DFT results

Formula & Symmetry & Method & Result \\
\hline
TlK$_{2}$RbI$_{4}$ & P2/m & r2SCAN+rVV10 & EFG V$_{zz}$ (Rb) -0.33 ×10²¹ V/m²; rubidium electric field gradient (EFG) asymmetry parameter 0.91; absolute value of the nuclear quadrupole coupling constant of rubidium 1.07 MHz; highest pure quadrupole resonance frequency of rubidium 0.605 MHz; EFG V$_{zz}$ (Tl) -0.87 ×10²¹ V/m²; thallium electric field gradient (EFG) asymmetry parameter 0.53 \\
Na3Cr3GeO8 & R-3m & r2SCAN+U & EFG V$_{zz}$ (Na) -1.34 ×10²¹ V/m²; sodium electric field gradient (EFG) asymmetry parameter 0.38; absolute value of the nuclear quadrupole coupling constant of sodium 3.38 MHz; highest pure quadrupole resonance frequency of sodium 1.73 MHz; EFG V$_{zz}$ (Cr) 1.73 ×10²¹ V/m²; chromium electric field gradient (EFG) asymmetry parameter 0.55 \\
V2FeB2 & Immm & r2SCAN & EFG V$_{zz}$ (B) 0.12 ×10²¹ V/m²; boron electric field gradient (EFG) asymmetry parameter 0.82; absolute value of the nuclear quadrupole coupling constant of boron 0.117 MHz; highest pure quadrupole resonance frequency of boron 0.065 MHz \\
Hf2Fe2Al & Immm & r2SCAN & EFG V$_{zz}$ (Al) 3.75 ×10²¹ V/m²; aluminum electric field gradient (EFG) asymmetry parameter 0.40; absolute value of the nuclear quadrupole coupling constant of aluminum 13.3 MHz; highest pure quadrupole resonance frequency of aluminum 3.87 MHz \\
hexagonal GdYPt$_{4}$Sn$_{2}$ & P$\bar{6}$m2 & r2SCAN & EFG V$_{zz}$ (Gd) -7.70 ×10²¹ V/m²; gadolinium electric field gradient (EFG) asymmetry parameter 0.00; absolute value of the nuclear quadrupole coupling constant of gadolinium 237 MHz; highest pure quadrupole resonance frequency of gadolinium 118 MHz; EFG V$_{zz}$ (Y) -3.95 ×10²¹ V/m²; yttrium electric field gradient (EFG) asymmetry parameter 0.01 \\
tetragonal SrCu$_{2}$Sb$_{2}$ & P4/nmm & r2SCAN & EFG V$_{zz}$ (Sr) 1.86 ×10²¹ V/m²; strontium electric field gradient (EFG) asymmetry parameter 0.00; absolute value of the nuclear quadrupole coupling constant of strontium 13.7 MHz; highest pure quadrupole resonance frequency of strontium 2.29 MHz \\
tetragonal Ti$_{2}$FeIr$_{2}$AuAl$_{2}$ & P$\bar{4}$m2 & r2SCAN & EFG V$_{zz}$ (Al) -0.49 ×10²¹ V/m²; aluminum electric field gradient (EFG) asymmetry parameter 0.11; absolute value of the nuclear quadrupole coupling constant of aluminum 1.75 MHz; highest pure quadrupole resonance frequency of aluminum 0.523 MHz \\
monoclinic Co$_{2}$SnAs & P2$_{1}$/c & r2SCAN & EFG V$_{zz}$ (Sn) -10.5 ×10²¹ V/m²; tin electric field gradient (EFG) asymmetry parameter 0.79; EFG V$_{zz}$ (As) -9.98 ×10²¹ V/m²; arsenic electric field gradient (EFG) asymmetry parameter 0.17; absolute value of the nuclear quadrupole coupling constant of arsenic 75.1 MHz; highest pure quadrupole resonance frequency of arsenic 37.7 MHz \\
orthorhombic Ti$_{4}$Mo$_{2}$Si$_{5}$ & Ibam & r2SCAN & EFG V$_{zz}$ (Mo) -7.36 ×10²¹ V/m²; molybdenum electric field gradient (EFG) asymmetry parameter 0.91; absolute value of the nuclear quadrupole coupling constant of molybdenum 3.91 MHz; highest pure quadrupole resonance frequency of molybdenum 1.05 MHz \\
rhombohedral Ag$_{6}$Zn$_{2}$Al$_{3}$ & R$\bar{3}$m & r2SCAN & EFG V$_{zz}$ (Zn) -2.40 ×10²¹ V/m²; zinc electric field gradient (EFG) asymmetry parameter 0.00; absolute value of the nuclear quadrupole coupling constant of zinc 7.07 MHz; highest pure quadrupole resonance frequency of zinc 2.12 MHz \\
tetragonal Hf$_{5}$Rh$_{4}$Pd & P4/mmm & r2SCAN & EFG V$_{zz}$ (Pd) 0.98 ×10²¹ V/m²; palladium electric field gradient (EFG) asymmetry parameter 0.00; absolute value of the nuclear quadrupole coupling constant of palladium 15.7 MHz; highest pure quadrupole resonance frequency of palladium 4.72 MHz \\
tetragonal CaAu$_{6}$Ge$_{2}$ & P4/mmm & r2SCAN & EFG V$_{zz}$ (Ca) -0.84 ×10²¹ V/m²; calcium electric field gradient (EFG) asymmetry parameter 0.00; absolute value of the nuclear quadrupole coupling constant of calcium 0.833 MHz; highest pure quadrupole resonance frequency of calcium 0.179 MHz; EFG V$_{zz}$ (Ge) 4.34 ×10²¹ V/m²; germanium electric field gradient (EFG) asymmetry parameter 0.00 \\
orthorhombic La$_{2}$Ag$_{3}$In & Fmmm & r2SCAN & EFG V$_{zz}$ (In) 16.7 ×10²¹ V/m²; indium electric field gradient (EFG) asymmetry parameter 0.16; absolute value of the nuclear quadrupole coupling constant of indium 311 MHz; highest pure quadrupole resonance frequency of indium 51.7 MHz \\
rhombohedral K$_{6}$TeO$_{6}$ & R$\bar{3}$ & r2SCAN & EFG V$_{zz}$ (O) 12.3 ×10²¹ V/m²; oxygen electric field gradient (EFG) asymmetry parameter 0.08; absolute value of the nuclear quadrupole coupling constant of oxygen 7.62 MHz; highest pure quadrupole resonance frequency of oxygen 2.28 MHz \\
MgRh2B & Pmma & r2SCAN & EFG V$_{zz}$ (Mg) -0.50 ×10²¹ V/m²; magnesium electric field gradient (EFG) asymmetry parameter 0.78; absolute value of the nuclear quadrupole coupling constant of magnesium 2.43 MHz; highest pure quadrupole resonance frequency of magnesium 0.666 MHz; EFG V$_{zz}$ (B) 0.46 ×10²¹ V/m²; boron electric field gradient (EFG) asymmetry parameter 0.02 \\
tetragonal SrRhSn & P4/nmm & r2SCAN+rVV10 & EFG V$_{zz}$ (Sn) -2.51 ×10²¹ V/m²; tin electric field gradient (EFG) asymmetry parameter 0.00 \\